Computed values

| compound | case | method | remark | result |
|---|---|---|---|---|
| amorphous phase of In-Ga-Zn-O with 1:1:2 cation stoichiometry | Ga atom (bonded to 4 O; 3.97 Å from the defect) at an O vacancy (charge 0; the missing O was bonded to 1 Ga and 3 Zn; nearest metals Ga at 1.4 Å, Zn at 1.7 Å, Zn at 1.7 Å, Zn at 2.3 Å and Zn at 3.3 Å) | r2SCAN meta-GGA | not checked against measurements; a learned potential made the glass; with the core hole its sign may differ | initial-state Ga 1s core-level shift (CLS) from the mean Ga binding energy in the defect-free film -0.05 eV; initial-state contribution to the Ga 1s binding energy shift, referenced to the same atom with no defect present 0.13 eV |
| bare Si(100), with buckled dimers (p(2×2)) | surface Si atom (bonded to 3 Si, and to Hf of the adsorbate; 0.1 Å below the adsorbate-free surface's top heavy atom; one of 2 alike) beside intact adsorbed Hf(NEtMe)4, coverage 0.42 per nm² | HSE06 ΔSCF on r²SCAN+rVV10 geometries | its lab check passed, but had no case like this | Si 2p3/2 binding energy (referenced to the vacuum level of the adsorbate-free surface, calibrated to one measured line) 103.49 eV; XPS chemical shift of Si 2p3/2 from the substrate component -0.80 eV |